Computed values

TaW2Mo intermetallic [F-43m, cubic]
functional: GGA-PBEsol
elastic stiffness coefficient c44: 112.8 GPa
intraband plasma frequency ω_p (isotropic average): 7.276 eV
bulk resistivity × MFP, directional mean: 8.334 10⁻¹⁶ Ω m²
Poisson's ratio (Hill): 0.305
polycrystalline longitudinal sound velocity: 5.216 km s⁻¹
shear sound speed (polycrystalline): 2.763 km s⁻¹

CN2NbTi2 [I4/mmm, tetragonal]
functional: PET-OMat-S (machine-learned potential)
elastic stiffness coefficient c44: 123.6 GPa
Poisson's ratio (Hill): 0.262
polycrystalline longitudinal sound velocity: 8.809 km s⁻¹
shear sound speed (polycrystalline): 5.003 km s⁻¹
Debye temperature from elastic wave velocities: 760.8 K

HfWN (hafnium tungsten nitride) [P3m1, trigonal]
functional: MACE-MPA-0 (machine-learned potential)
elastic stiffness coefficient c44: 31.89 GPa
Poisson's ratio (Hill): 0.381
polycrystalline longitudinal sound velocity: 4.401 km s⁻¹
shear sound speed (polycrystalline): 1.932 km s⁻¹
Debye temperature from elastic wave velocities: 272.4 K

BGaP2 [R3m, rhombohedral]
functional: PET-MAD-S 1.6+D3(BJ) (machine-learned potential)
elastic stiffness coefficient c44: 76.38 GPa
Poisson's ratio (Hill): 0.209
hardness (Vickers, empirical estimate): 12.47 GPa
polycrystalline longitudinal sound velocity: 7.677 km s⁻¹
shear sound speed (polycrystalline): 4.654 km s⁻¹
Debye temperature from elastic wave velocities: 613.9 K

TiVB2 (titanium vanadium boride) [P4/mmm, tetragonal]
functional: MACE-MPA-0 (machine-learned potential)
elastic stiffness coefficient c44: 97.39 GPa
Poisson's ratio (Hill): 0.249
polycrystalline longitudinal sound velocity: 9.561 km s⁻¹
shear sound speed (polycrystalline): 5.527 km s⁻¹
Debye temperature from elastic wave velocities: 830.0 K

LiMg intermetallic [P-6m2, hexagonal]
functional: PET-OMAD-S (machine-learned potential)
elastic stiffness coefficient c44: 12.23 GPa
Poisson's ratio (Hill): 0.286
polycrystalline longitudinal sound velocity: 5.691 km s⁻¹
shear sound speed (polycrystalline): 3.116 km s⁻¹
Debye temperature from elastic wave velocities: 375.6 K

BInPSb [P3m1, trigonal]
functional: PET-OMAD-S (machine-learned potential)
elastic stiffness coefficient c44: 31.75 GPa
Poisson's ratio (Hill): 0.258
hardness (Vickers, empirical estimate): 6.427 GPa
polycrystalline longitudinal sound velocity: 4.919 km s⁻¹
shear sound speed (polycrystalline): 2.808 km s⁻¹
Debye temperature from elastic wave velocities: 334.6 K

TiWAlC [P-6m2]
functional: PET-OMAD-S (machine-learned potential)
elastic stiffness coefficient c44: 127.6 GPa
Poisson's ratio (Hill): 0.231
polycrystalline longitudinal sound velocity: 6.094 km s⁻¹
shear sound speed (polycrystalline): 3.603 km s⁻¹
Debye temperature from elastic wave velocities: 503.1 K

AgAl intermetallic [R-3m, rhombohedral]
functional: PET-OMAD-S (machine-learned potential)
elastic stiffness coefficient c44: 34.45 GPa
Poisson's ratio (Hill): 0.353
polycrystalline longitudinal sound velocity: 4.497 km s⁻¹
shear sound speed (polycrystalline): 2.144 km s⁻¹
Debye temperature from elastic wave velocities: 283.2 K

graphite (C) [P63/mmc], at 2 GPa
functional: rev-vdW-DF2
elastic stiffness coefficient c44: 7.99 GPa
Poisson's ratio (Hill): 0.212
lab value: C (graphite, P63/mmc) at ambient pressure: C44 = 3.84 GPa (from TA phonon dispersion slope, inelastic neutron scattering), Poisson's ratio = 0.31 (polycrystal, 298 K, isotropic graphite, extrapolated to zero porosity)

zircon-type LuO4V [I41/amd, tetragonal], under an applied pressure of 6 GPa
functional: PET-OMAD-S (machine-learned potential)
elastic stiffness coefficient c44: 32.75 GPa
Poisson's ratio (Hill): 0.365
polycrystalline longitudinal sound velocity: 6.017 km s⁻¹
shear sound speed (polycrystalline): 2.776 km s⁻¹
Debye temperature from elastic wave velocities: 404.7 K

AlBP2 [R3m, rhombohedral]
functional: PET-OMAD-S (machine-learned potential)
elastic stiffness coefficient c44: 59.64 GPa
Poisson's ratio (Hill): 0.247
hardness (Vickers, empirical estimate): 9.564 GPa
polycrystalline longitudinal sound velocity: 8.479 km s⁻¹
shear sound speed (polycrystalline): 4.913 km s⁻¹
Debye temperature from elastic wave velocities: 647.2 K